amorphous In-Ga-Zn oxide (In:Ga:Zn = 5:1:3), O atom (bonded to 2 In and 2 Zn; 3.46 Å from the defect) at an O vacancy (charge 0; the missing O was bonded to 2 In and 2 Zn; nearest metals Zn at 1.6 Å, Zn at 1.7 Å, In at 2.0 Å, In at 2.3 Å and Ga at 3.3 Å) | DFT-r2SCAN (remark: such values missed their lab check; a learned potential made the glass; the structure isn't a minimum in HSE06) | quadrupole coupling C_Q of ¹⁷O 2.54 MHz | field-gradient asymmetry η 0.18
gallium zinc oxide (amorphous, 1 Ga per 1 Zn), O atom (bonded to 1 Ga and 3 Zn; 3.90 Å from the defect) at interstitial H (charge -1; as a hydroxyl; nearest metals Ga at 2.5 Å, Zn at 2.6 Å, Zn at 2.7 Å, Ga at 2.7 Å and Ga at 3.6 Å) | HSE06 on r2SCAN geometries (remark: such values missed their lab check; a learned potential made the glass; metals trap two of the electrons; includes a lasting rearrangement of the glass) | quadrupole coupling C_Q of ¹⁷O 1.96 MHz
amorphous In-Ga-Zn oxide (In:Ga:Zn = 1:1:2), O atom (bonded to 2 In and 2 Ga; to 1 In and 2 Ga without the defect; 2.98 Å from the defect) at an O vacancy holding one H (charge +1; as H on metal; the missing O was bonded to 1 In and 2 Zn; nearest metals Zn at 1.9 Å, Zn at 1.9 Å, In at 2.8 Å, Ga at 3.2 Å and Ga at 3.4 Å) | LAK on r2SCAN geometries (remark: such values missed their lab check; a learned potential made the glass) | quadrupole coupling C_Q of ¹⁷O -3.06 MHz
gallium zinc oxide (amorphous, 1 Ga per 5 Zn), O atom (bonded to 3 Ga at 1.83 to 1.90 Å), no defects, quench #5 | r2SCAN with semicore states (remark: such values missed their lab check; a learned potential made the glass) | quadrupole coupling C_Q of ¹⁷O 5.64 MHz
a-InGaZnO (In:Ga:Zn = 2:1:3), O atom (bonded to 1 In and 3 Zn; 2.00 Å from the defect) at interstitial H (charge +1; as a hydroxyl; nearest metals In at 2.5 Å, Zn at 2.6 Å, In at 2.6 Å, Zn at 2.7 Å and Zn at 2.8 Å) | DFT-r2SCAN (remark: such values missed their lab check; a learned potential made the glass) | quadrupole coupling C_Q of ¹⁷O 2.44 MHz | field-gradient asymmetry η 0.80
a-InGaZnO₄ (cooling rate 270 K/ps), O atom (bonded to 1 In and 2 Ga; 2.79 Å from the defect) at an O vacancy with one H 2.7 Å away (charge -1; as H on metal; the missing O was bonded to 1 In, 1 Ga and 1 Zn; the metals nearest to the vacant site are In at 1.3 Å, Ga at 1.6 Å, Zn at 2.7 Å, In at 3.1 Å and Ga at 3.4 Å) | LAK on r2SCAN geometries (remark: such values missed their lab check; a learned potential made the glass; metals trap two of the electrons, and in HSE06 such forms are almost never as stable as charge +1) | quadrupole coupling C_Q of ¹⁷O 5.87 MHz
a-InGaZnO (In:Ga:Zn = 3:2:1), O atom (bonded to 4 In at 2.13 to 2.30 Å), no defects, quench #3 | r2SCAN with semicore states (remark: such values missed their lab check; a learned potential made the glass) | quadrupole coupling C_Q of ¹⁷O -1.54 MHz
indium gallium oxide (amorphous, 1 In per 2 Ga), O atom (bonded to 1 In and 3 Ga; 3.22 Å from the defect) at interstitial H (charge -1; as H on metal; nearest metals Ga at 1.6 Å, Ga at 2.0 Å, Ga at 2.9 Å, Ga at 3.0 Å and In at 3.1 Å) | HSE06 on r2SCAN geometries (remark: such values missed their lab check; a learned potential made the glass; usually not the lowest form at this charge; the sign means little, as η is near 1) | quadrupole coupling C_Q of ¹⁷O 3.38 MHz
a-InGaZnO (In:Ga:Zn = 2:3:1), O atom (bonded to 1 In and 2 Ga; 2.96 Å from the defect) at an O vacancy holding two H (charge 0; as two H on metals; the missing O was bonded to 2 In and 2 Ga; nearest metals Ga at 2.2 Å, In at 2.3 Å, In at 2.4 Å, Ga at 2.5 Å and In at 3.4 Å) | LAK on r2SCAN geometries (remark: such values missed their lab check; a learned potential made the glass) | quadrupole coupling C_Q of ¹⁷O 5.43 MHz
gallium zinc oxide (amorphous, 1 Ga per 2 Zn), O atom (bonded to 2 Ga and 1 Zn; 3.41 Å from the defect) at interstitial H (charge +1; as a hydroxyl; nearest metals Zn at 2.4 Å, Ga at 2.4 Å, Zn at 2.5 Å, Zn at 2.7 Å and Ga at 2.9 Å) | DFT-r2SCAN (remark: such values missed their lab check; a learned potential made the glass) | quadrupole coupling C_Q of ¹⁷O 5.61 MHz | field-gradient asymmetry η 0.54
amorphous In2O3, O atom (bonded to 4 In; 3.48 Å from the defect) at interstitial H (charge -1; as a hydroxyl; nearest metals In at 2.5 Å, In at 2.7 Å, In at 2.9 Å, In at 2.9 Å and In at 3.1 Å) | HSE06 on r2SCAN geometries (remark: such values missed their lab check; a learned potential made the glass; the structure isn't a minimum in HSE06; it may ionize in a larger cell; metals trap two of the electrons, and in HSE06 such forms are almost never as stable as charge +1) | quadrupole coupling C_Q of ¹⁷O 2.94 MHz
indium gallium oxide (amorphous, 1 In per 1 Ga), O atom (bonded to 2 In and 1 Ga; 3.99 Å from the defect) at interstitial H (charge +1; as a hydroxyl; nearest metals In at 2.4 Å, Ga at 2.4 Å, Ga at 2.5 Å, In at 2.6 Å and In at 3.8 Å) | HSE06 on r2SCAN geometries (remark: such values missed their lab check; a learned potential made the glass) | quadrupole coupling C_Q of ¹⁷O 6.55 MHz
gallium zinc oxide (amorphous, 5 Ga per 1 Zn), O atom (bonded to 2 Ga and 1 Zn at 1.81 to 2.02 Å), no defects, quench #3 | r2SCAN with semicore states (remark: such values missed their lab check; a learned potential made the glass) | quadrupole coupling C_Q of ¹⁷O 4.07 MHz
amorphous In-Ga-Zn oxide (In:Ga:Zn = 1:3:2), O atom (bonded to 2 Ga and 1 Zn at 1.83 to 1.93 Å), defect-free, quenched sample 8 | LAK on r2SCAN geometries (remark: such values missed their lab check; a learned potential made the glass; the sign means little, as η is near 1) | quadrupole coupling C_Q of ¹⁷O -4.31 MHz
a-InGaZnO (In:Ga:Zn = 1:3:6), O atom (bonded to 1 In, 1 Ga and 2 Zn at 1.85 to 2.32 Å), no defects, quench #7 | LAK on r2SCAN geometries (remark: such values missed their lab check; a learned potential made the glass; the sign means little, as η is near 1) | quadrupole coupling C_Q of ¹⁷O 2.95 MHz
a-InGaZnO (In:Ga:Zn = 5:1:6), O atom (bonded to 4 In; 2.76 Å from the defect) at an O vacancy with one H 2.4 Å away (charge -1; as H on metal; the missing O was bonded to 1 In and 2 Zn; the metals nearest to the vacant site are Zn at 1.5 Å, Zn at 1.6 Å, In at 2.4 Å, Zn at 2.8 Å and Zn at 2.9 Å) | LAK on r2SCAN geometries (remark: such values missed their lab check; a learned potential made the glass; it may ionize in a larger cell; metals trap two of the electrons, and in HSE06 such forms are almost never as stable as charge +1) | quadrupole coupling C_Q of ¹⁷O -1.58 MHz
a-InGaZnO (In:Ga:Zn = 1:2:1), O atom (bonded to 1 In and 2 Ga; 2.58 Å from the defect) at an O vacancy with one H 2.3 Å away (charge -1; as H on metal; the missing O was bonded to 1 In, 2 Ga and 1 Zn; the metals nearest to the vacant site are Ga at 1.6 Å, In at 1.7 Å, Ga at 2.5 Å, Zn at 2.6 Å and In at 3.7 Å) | HSE06 on r2SCAN geometries (remark: such values missed their lab check; a learned potential made the glass; metals trap two of the electrons, and in HSE06 such forms are almost never as stable as charge +1) | quadrupole coupling C_Q of ¹⁷O 5.78 MHz
a-InGaZnO (In:Ga:Zn = 10:1:1), O atom (bonded to 4 In; 3.53 Å from the defect) at interstitial H (charge +1; as a hydroxyl; nearest metals Zn at 2.5 Å, In at 2.8 Å, In at 2.9 Å, In at 2.9 Å and In at 3.0 Å) | HSE06 on r2SCAN geometries (remark: such values missed their lab check; a learned potential made the glass) | quadrupole coupling C_Q of ¹⁷O 0.71 MHz
amorphous In-Ga oxide (In:Ga = 3:1), O atom (bonded to 3 In and 1 Ga; 3.88 Å from the defect) at interstitial H (charge -1; as H on metal; nearest metals In at 1.8 Å, In at 1.9 Å, Ga at 2.8 Å, In at 3.1 Å and In at 3.4 Å) | LAK on r2SCAN geometries (remark: such values missed their lab check; a learned potential made the glass; usually not the lowest form at this charge) | quadrupole coupling C_Q of ¹⁷O -2.26 MHz
amorphous In-Zn oxide (In:Zn = 1:1), O atom (bonded to 3 In and 1 Zn; 3.04 Å from the defect) at an O vacancy holding one H (charge +1; as H on metal; the missing O was bonded to 1 In and 3 Zn; nearest metals Zn at 2.0 Å, In at 2.2 Å, Zn at 2.3 Å, In at 3.0 Å and Zn at 3.1 Å) | HSE06 on r2SCAN geometries (remark: such values missed their lab check; a learned potential made the glass; includes a lasting rearrangement of the glass) | quadrupole coupling C_Q of ¹⁷O 3.61 MHz
indium gallium oxide (amorphous, 1 In per 5 Ga), O atom (bonded to 1 In and 2 Ga; to 1 In and 1 Ga without the defect; 2.56 Å from the defect) at an O vacancy (charge 0; the missing O was bonded to 4 Ga; nearest metals Ga at 1.5 Å, Ga at 2.0 Å, Ga at 2.3 Å, Ga at 2.4 Å and Ga at 3.3 Å) | LAK on r2SCAN geometries (remark: such values missed their lab check; a learned potential made the glass) | quadrupole coupling C_Q of ¹⁷O 5.51 MHz
indium zinc oxide (amorphous, 1 In per 5 Zn), O atom (bonded to 1 In and 3 Zn; 3.73 Å from the defect) at interstitial H (charge -1; as H on metal; nearest metals Zn at 1.7 Å, Zn at 1.7 Å, Zn at 1.9 Å, Zn at 3.1 Å and Zn at 3.2 Å) | LAK on r2SCAN geometries (remark: such values missed their lab check; a learned potential made the glass; usually not the lowest form at this charge; the sign means little, as η is near 1) | quadrupole coupling C_Q of ¹⁷O 0.94 MHz
a-InGaZnO (In:Ga:Zn = 3:1:2), O atom (bonded to 2 In and 2 Ga; 3.86 Å from the defect) at an O vacancy (charge +2; the missing O was bonded to 4 In; nearest metals In at 2.3 Å, In at 2.4 Å, In at 2.5 Å, In at 2.6 Å and Ga at 3.5 Å) | DFT-r2SCAN (remark: such values missed their lab check; a learned potential made the glass) | quadrupole coupling C_Q of ¹⁷O 3.86 MHz | field-gradient asymmetry η 0.50
indium zinc oxide (amorphous, 2 In per 1 Zn), O atom (bonded to 4 In at 2.13 to 2.48 Å), no defects, quench #8 | r2SCAN with semicore states (remark: such values missed their lab check; a learned potential made the glass) | quadrupole coupling C_Q of ¹⁷O 3.60 MHz